First-principles data

| Compound | Space group | System | Functional | Remark | Result |
|---|---|---|---|---|---|
| atomic fluorine adsorbed on the aluminum-terminated (100) surface of NiAl | - | the most weakly bound atom of an adsorbed layer of 4.5 F atoms/nm² (3 per cell), with the others left on the surface, most stable site | rev-vdW-DF2 | metastable, as a structure with another adatom moved lies lower | magnitude of the largest host-atom displacement from all F in the simulation cell 0.17 angstrom; elastic energy stored in the cell's host lattice by all its fluorine atoms 0.18 eV |
| α-quartz SiO₂(101̄0) with 7.6 vicinal silanols per nm² | - | band of the symmetric Si-C stretch of CH3 bonded to Si (mixed with the symmetric Si-O stretch of O bonded to two Si; one mode per cell) at the reacting site after the step O-H* + SiMe3(NMe2) → O-SiMe3* + HNMe2, 1.3 nm² cell | HSE06-D3(BJ) | the product may have lower forms | average length of the stretching bonds 1.856 angstrom |
| melt-quenched amorphous InGaZnO₄ (quench rate 3 K/ps) | - | O atom (bonded to 2 In and 1 Zn; 3.84 Å from the defect) at an O vacancy holding one H (charge -1; as H on metal; the missing O was bonded to 3 Ga; nearest metals Ga at 1.7 Å, Ga at 2.0 Å, Ga at 2.2 Å, Ga at 3.0 Å and Zn at 3.3 Å) | LAK on r2SCAN geometries | such values missed their lab check; a learned potential made the glass; metals trap two of the electrons, and in HSE06 such forms are almost never as stable as charge +1 | ¹⁷O quadrupole coupling C_Q (eQV_zz/h) 5.58 MHz |
| the gas-phase dissociation SbH2(NMe2)⁺ → SbH2 + NMe2⁺ (rearranged) | - | - | ωB97M-V//ωB97X-D3(BJ) | not checked against measurements | energy of dissociation at 0 K 0.18 eV |
| cubic Rh | Fm3̄m, no. 225 | vacancy-mediated migration of osmium, on Rh's site, paired with a vacancy of Rh | PBEsol on r2SCAN geometries | - | μ(Os) at the transition state 0 μ_B |
| C interstitial near the Al₂O₃/4H-SiC(0001) interface | - | 0.5 Å into the amorphous Al2O3 from interface 2, the C face, (000-1), of 4H-SiC against Al2O3, bonded to 1 C + 3 Si at charge +2, bonded to 2 Al + 1 C + 1 Si at charge -4 | HSE06 | one site in one model; a metastable level; includes a wider rearrangement of the stack; its depth differs with its charge; this method missed its lab check | trap energy ET − EV for the +2/+1 transition, with EV of 4H-SiC 1.13 eV; depth of the +2/+1 charge transition level below the conduction band edge of 4H-SiC 2.00 eV; Fermi level above the amorphous Al₂O₃ VBM at which charge states +2 and +1 have equal formation energy 3.54 eV; CTL (+2/+1) depth below the a-Al₂O₃ CBM 1.90 eV; trap energy ET − EV for the +1/0 transition, with EV of 4H-SiC 0.65 eV; depth of the +1/0 charge transition level below the conduction band edge of 4H-SiC 2.48 eV |
| cubic ZnS (F-43m) with In on 1.56% of the Zn sites (4.0×10²⁰ cm⁻³) | - | periodic array of neutral dopants, at the undoped r2SCAN lattice, no spin-orbit coupling | r2SCAN | not checked against measurements; its carriers are neither clearly free nor bound; the conduction band edge is ill-defined | ΔE on doping (lowest sublevel of the split CB edge, majority spin) -0.346 eV; spectral weight of the lowest level arising from conduction-band-edge splitting in the majority-spin channel 45 %; 2nd-lowest majority-spin CBM sublevel shift (doped minus undoped) 0.190 eV; spectral weight of level 2 (second-lowest in energy) of the split conduction band edge, majority spin 55 % |
| the reaction Co(CH2CHCH2)(CO)3* → Co(CH2CHCH)(CO)3* + H* on Co/Si-terminated CoSi(100) precovered with 6.4 Cl per nm² | - | 1.56 nm² cell | harmonic transition-state theory on rev-vdW-DF2 | this method missed its lab check on clean surfaces' barriers; the barrier may be too high, as the path starts above the reactants' lowest state; the surface itself rearranges; the layer rearranges into a higher form than its reference, and a lower one may exist; any barrier to entering the layer is left out; may be too fast, as any rise to the separated fragments isn't counted | log10(reaction probability per collision from the gas) at 300 °C, site blocking by the layer ignored -7.4 |
| single Au adatom on diamond(111) with one H on each top C atom | - | - | r2SCAN+rVV10 | this method missed its lab check on barriers; a barrier under about 0.01 eV isn't resolved; the search for paths was incomplete | lowest hopping diffusion barrier 0.006 eV |
| NH₃-promoted aqueous hydrolysis of the Si-O bond at Si(OH)₂-O in the SiO₂ ring model Si(OH)₂O(SiH₂O)₃ | - | 3 further explicit waters, etchant at 1 mol/L, associative path | PBE0-D3(BJ)/SMD//B3LYP-D4 | this method missed its lab check | G_rel of the reactant complex (RC) at 25 °C, with the infinitely separated reactants set to zero 3.3 kJ mol⁻¹; free energy of TS1 (Si–O formation with H transfer) relative to the isolated reactants at 25 °C 50.3 kJ mol⁻¹; ΔG of the adduct intermediate with respect to the separate reactants at 25 °C 39.8 kJ mol⁻¹; ΔG of TS2 vs. separated reactants (Si–O cleavage, 25 °C) 63.4 kJ mol⁻¹; free energy of the product complex with respect to the isolated reactants at 25 °C 2.2 kJ mol⁻¹ |
| gas-phase dissociation NiF(iPr-amd)⁻ → Ni(iPr-amd) + F⁻ | - | iPr-amd: N,N'-diisopropylacetamidinato | ωB97M-V//ωB97X-D3(BJ) | not checked against measurements | energy of dissociation at 0 K 2.83 eV |
| the gas-phase ligand exchange IrF6 + Ga(CH3)3 → Ir(CH3)F5 + Ga(CH3)2F | - | - | PBE0-D3(BJ)//ωB97X-D3(BJ) | not checked against measurements; strong spin-orbit coupling is left out | enthalpy change of the reaction at 298 K -126.1 kJ mol⁻¹ |
| an O vacancy with added H near the interface of HfSiO4 on Si(001) | - | 0.4 Å into the amorphous HfSiO4 from interface 1, the upper (001) face of Si against HfSiO4 | HISS | one site in one model; not checked against measurements | binding energy of H relative to a free H atom (positive if bound), charge state +1 before and after binding 3.27 eV; binding energy referenced to a single H atom in vacuum (Fermi level midway between the Si VBM and CBM, positive for exothermic binding) 2.72 eV; binding energy relative to an isolated H atom with the Fermi level at the Si conduction band minimum (positive = bound) 2.01 eV |
| tin-doped ZrO₂, antipolar orthorhombic phase (Pbca), dopant concentration 6.25% of cation sites | - | clamped to the polar phase's (001) plane at +2% biaxial strain, in its own lowest orientation, one quasi-random Zr30Sn2O64 cell | PBEsol | not checked against measurements | ΔE relative to the polar Pca2_1 film -10.2 meV per formula unit |
| antiparallel bilayer of MoGe2N4 midway between AbBcBbA BaAcAaB and AbBcBbA CbBaBbC stacking | - | sites lettered from the bottom, anions in capitals | optB86b-vdW | not checked against measurements | energy relative to AbBcBbA BaAcAaB stacking 35.10 meV per unit cell; interlayer spacing d (between the facing atomic planes) 2.972 angstrom |
| tetragonal Ta₄N₅ | I4/m, no. 87 | osmium on the tantalum site (OsTa), rich limits set by the pure elements or spontaneous vacancies, ignoring other compounds | PBEsol on r2SCAN geometries | not checked against measurements | heat of solution of bulk osmium at the Ta-rich limit 4.75 eV; heat of solution of bulk osmium at the N-rich limit 1.91 eV |
| an extra W atom in organosilicate glass (SiCOH) with one methyl group to each Si | - | Fermi level at mid-gap | r2SCAN+rVV10 on r2SCAN geometries | not checked against measurements; the glass is a bond-switching model; no lower charge was tried | ground-state charge state 0.00 e |
| alpha-quartz GeO₂ | P3₁21, no. 152 | phosphorus–yttrium defect pair (PGe–YGe), in its lowest form at each charge | HSE06 | not checked against measurements | P_min (q = 0), lowest principal value of the elastic dipole tensor Pij (P > 0 for expansion) -1.2 eV; median of the three elastic dipole tensor eigenvalues for the defect with charge 0 (positive when the crystal tends to expand) 3.9 eV; largest eigenvalue of the defect force-dipole tensor at charge 0 (positive when the defect expands the lattice) 9.7 eV |
| bare InP(110) | - | recoil ejection of In from the surface, kick along the outward normal to the In atom, which has 3 In-P bonds to the surface and lies 0.64 Å below the highest atom, 1.47 nm² cell at 0 K, one trajectory after a recoil of 6.812 eV | r2SCAN molecular dynamics | - | indium height increase Δh at 16.02 fs 0.53 angstrom; indium height increase Δh at 33.39 fs 1.07 angstrom; indium height increase Δh at 49.52 fs 1.51 angstrom; indium height increase Δh at 71 fs 2.05 angstrom; indium height increase Δh at 93.94 fs 2.59 angstrom; indium height increase Δh at 114.25 fs 3.03 angstrom |
| amorphous In-Ga-Zn oxide (In:Ga:Zn = 4:1:1) | - | O atom (bonded to 3 In at 2.12 to 2.21 Å), defect-free, quenched sample 6 | r2SCAN | such values missed their lab check; a learned potential made the glass | ¹⁷O quadrupole coupling C_Q (eQV_zz/h) 2.14 MHz; asymmetry parameter η of the electric field gradient tensor 0.43 |
| B-Nb2O5 | C2/c | interstitial Ni | HSE06 | - | nearest-neighbour Ni–O distance, charge state +4 1.80 angstrom; nearest-neighbour Ni–O distance, charge state +3 1.83 angstrom; nearest-neighbour Ni–O distance, charge state +2 1.99 angstrom; nearest-neighbour Ni–O distance, charge state +1 1.95 angstrom; nearest-neighbour Ni–O distance, charge state 0 1.97 angstrom |
| β-Si₃N₄(0001) surface terminated with 6.0 NH₂ and 6.0 NH per nm² | - | band of the bend of CH bonded to two C and Hf (mixed with the C-C stretch of CH bonded to two C and Hf; C-C stretch of CH3 bonded to C; the highest in wavenumber of 5 such; one mode per cell) at the reacting site after the step N-H* + Hf(MeCp)2Me(OMe) → N-Hf(MeCp)2(OMe)* + CH4, 1.5 nm² cell | PBEsol | not checked against measurements; the product may have lower forms; rough, from few k-points | sum of the two in-plane components of the infrared intensity per cell 16 km/mol |
| monoclinic ZrO₂ | P2₁/c, no. 14 | nickel on the zirconium site (NiZr), charge +1, spin 1/2, about C1 symmetry, nucleus: Zr with 7 O at 2.04 to 2.42 Å, 2.42 Å from the atom with the most spin | r2SCAN on HSE06 geometries | not checked against measurements; a lower, rearranged state exists | CQ(⁹¹Zr) -46.9 MHz |
| β-SiC | - | diffusion of the Sb_Si-Vac_Si complex, path: the lowest for long-range travel, charge 0 | PBEsol | not checked against measurements | migration energy ΔEm 5.27 eV; pressure derivative of the migration barrier, dE_m/dP 10.5 Å³; lowest slope of migration energy vs. tensile biaxial strain in the (001) plane among hop orientations -295 meV/%; maximum ∂Em/∂ε_biax over orientations, (001) plane, tensile strain positive 25 meV/%; smallest signed change in migration barrier per unit tensile strain over all orientations, uniaxial stress along [110] -162 meV/%; largest (most positive) strain coefficient of the migration energy among orientations, under uniaxial tension along [110] 95 meV/% |
| rutile SnO2 | P42/mnm | Al on Sn's site next to F on O's site, charge +1, spin 1/2, about Cs symmetry, nucleus: Sn with 6 O at 2.06 to 2.07 Å, 4.62 Å from the atom with the most spin | HSE06 | the isotropic part lacks core polarization | isotropic component of the tin-119 hyperfine tensor 14.7 MHz; anisotropic ¹¹⁹Sn hyperfine coupling constant b (A∥ = a + 2b) 0.37 MHz |
| bixbyite In₂O₃ | - | interstitial phosphorus (Pᵢ), charge +5 | r2SCAN + T-matrix | not checked against measurements; the defect's scattering is probably a little low; a charged defect's resonance can depend on the cell's size; rough, as an atom is too loosely held to be harmonic | lowest phonon scattering resonance frequency (sharp or broad) from phase-shift analysis 1.3 THz |
| Si(100)-(2×1), with one F on each dimer atom | - | etch step (*Si)2(*SiF)SnF + F2(g) → (*Si)2SnF2 + *SiF2 (F2 breaking the Sn-Si dimer bond; Sn in place of the reacting Si atom), 1.18 nm² cell | r2SCAN+rVV10 | - | change in outward dipole moment per cell after the reaction step and removal of any gaseous product, relative to the surface before the step -0.05 e Å |
| bixbyite Y₂O₃ | - | yttrium vacancy defect (VY), on the Y site with 6 O neighbours at a mean 2.28 Å, net spin 0 μB at charge -1 and 1 μB at charge -2, in a metastable form at charge -1 | HISS | one charge is never the lowest (negative U); a lower electronic state was found; one charge would lose its carrier to a band; such values missed their lab check | Franck–Condon energy EFC in final charge state -1, from the ground-state geometry of initial charge state -2 0.58 eV; Huang–Rhys factor S for relaxation in charge state -1 from the geometry of charge state -2 18; effective phonon energy at charge -1, -1/-2 configuration coordinate 21 meV; Franck–Condon energy EFC in final charge state -2, from the ground-state geometry of initial charge state -1 1.27 eV; Huang–Rhys factor S for relaxation in charge state -2 from the geometry of charge state -1 32; effective phonon energy at charge -2, -1/-2 configuration coordinate 34 meV |
| 2H-WSe₂ | - | chlorine–hydrogen defect pair (Cl_Se–Hᵢ), 2H polytype, at the measured lattice, charge 0, Cs symmetry | PBEsol | - | H–W bond length at the defect 1.638 angstrom; Cl–H bond length at the defect 1.907 angstrom |
| the aqueous cleavage of the Si-O bond of Si(OSiH3)2(OH)-OH (a cluster model of SiO2) by water | - | 3 further explicit waters, in pure water, an alternative to the lowest path found, associative path | r2SCAN-D4/SMD//B3LYP-D4 | this method missed its lab check | maximum Gibbs energy rise from the reactants or any minimum to a later transition state at 25 °C 77.5 kJ mol⁻¹ |
| initially bare Ge(100), with buckled dimers (p(2×2)), after adsorbing 4.7 I per nm² | - | removal of one surface atom as GeI4(g), 1.28 nm² cell | r2SCAN+rVV10 | not checked against measurements; an upper bound | ΔE_rem (minimum over sites found, any ligands supplied by the surface) 5.49 eV |
| amorphous SrTiO3 | - | reaction Sr-O + H2 → Sr-H + H-O of one molecule with one Sr-O bond, at one 2.48 Å bond picked as typical, with the attacked Sr bonded to 6 O, and the leaving O to 1 Ti and 3 Sr at angles of 99°, 110° and 149° to the bond, at the transition state | r2SCAN+rVV10 | a learned potential made the glass; other bonds change too; reducing the cations instead may be far more favourable; the attacked bond doesn't fully break | Bader effective charge of the Sr being attacked 1.58 e; Bader charge q(O) of the leaving atom -1.30 e; atoms-in-molecules (AIM) net charge of the molecule's attacking hydrogen -0.65 e; q_Bader(transferred H) 0.53 e |